First-principles data

FeAl<sub>2</sub>F<sub>9</sub> (P-3m1), point defect Sn<sub>Al</sub>, doped with 16.7% tin by PBE => a-axis lattice constant 5.366 Å, lattice parameter c 6.623 Å, mean dopant–neighbour distance over the 6 closest atoms 1.969 Å, relative change in mean atomic volume 4.769 %